Simulation summary

Crystal	Space group	Case	Method	Remark	Density of states within about 0.4 eV of the Fermi energy [states/eV per atom]
Ta₄Rh₃	P6/mmm	-	DFT-r2SCAN	doubtful: the average over energy may be far from the value at the Fermi level itself, and can even change the other way	0.723
Zr₂PtAu₃	P4mm	-	DFT-r2SCAN	-	0.373
MgTaIr₂	P4/mmm	neutral Ir vacancy, 32-atom host supercell	v2-sregTM	-	0.573
VRu₂Ga	P4₂/mmc	-	DFT-r2SCAN	-	0.377